Calculated properties

r2SCAN meta-GGA predicts that the dilute limit of Ga doping in layered perovskite distrontium ruthenate (I4/mmm, No. 139) (remark: it replaces Ru; with a chemical potential of -0.86 eV for the replaced atom) has a dissolution energy from the elemental solute of -3.47 eV. r2SCAN meta-GGA gives the dilute limit of Ba doping in TiNbN₂ (P4/mmm, No. 123) (remark: it replaces Ti; with a chemical potential of -2.86 eV for the replaced atom) a dissolution energy from the elemental solute of 3.57 eV. r2SCAN meta-GGA gives the dilute limit of Cu doping in Ti₂CN (P4/mmm, No. 123) (remark: it replaces C; with a chemical potential of -0.99 eV for the replaced atom) a dissolution energy from the elemental solute of 2.97 eV. r2SCAN meta-GGA gives a dilute Y solute in LaMnSi2 (Cmcm) (remark: it replaces La; with a chemical potential of -1.85 eV for the replaced atom) a dissolution energy from the elemental solute of -1.56 eV.